* Mg2TeSe [I-42d]: r2SCAN+rVV10 magnetic moment per atom 0.0 μ_B/atom
* CuZnRhO<sub>3</sub> [No. 160], (0001) slab: r2SCAN (remark: may be polar) γ<sub>surf</sub> 1.7 J/m2
* In<sub>2</sub>GaN<sub>3</sub> [No. 8]: r2SCAN magnetic moment per atom 0.0 μ_B/atom
* Mn₃ZnB₄ [Pmmm]: PBEsol density ρ 6.80 g/cm³, formation energy with respect to competing phases 84 meV per atom, Fermi-level density of states 0.48 per eV per atom
* Al<sub>2</sub>SbP [No. 122]: r2SCAN+rVV10 volume per atom 24 Å³/atom
* Cs<sub>2</sub>TiTeS<sub>2</sub> [No. 63]: HSE06 calculated E<sub>g</sub>^dir 1.84 eV, calculated E<sub>gap</sub> with SO coupling 1.80 eV
* Si<sub>36</sub>B<sub>2</sub>C<sub>33</sub>O [No. 157]: r2SCAN magnetic moment per atom 0.0 μ_B/atom
* Li<sub>3</sub>Mg<sub>2</sub>Be<sub>2</sub>Al<sub>3</sub>S<sub>10</sub> [No. 4]: r2SCAN shear modulus 29 GPa, elastic modulus 74 GPa